formula	symmetry	case	theory	remark	A$_{iso}$(²⁹Si) [MHz]	axial component b of the ²⁹Si hyperfine tensor (A∥ = a + 2b) [MHz]
disilicon dinitride oxide (Si$_{2}$N$_{2}$O)	Cmc2$_{1}$, No. 36	v$_{\mathrm{N}}$ defect, charge 0, spin 1/2, about C1 symmetry, nucleus: Si with 1 O at 1.63 Å and 2 N at 1.72 to 1.75 Å, 3.22 Å from the atom with the most spin	HSE06	a lower, rearranged state exists; the state is in doubt; the isotropic part lacks core polarization	-350	-20.7
silicon (Si)	-	Re$_{\mathrm{i}}$ defect, charge 0, spin 1/2, about D2 symmetry, nucleus: Si with 4 Si at 2.32 to 2.39 Å and 1 Re at 2.45 Å, 2.45 Å from the atom with the most spin, mean of 4 alike	DD-PBE0 on HSE06 geometries	sensitive to the k-mesh; the isotropic part lacks core polarization	-6.32	-9.03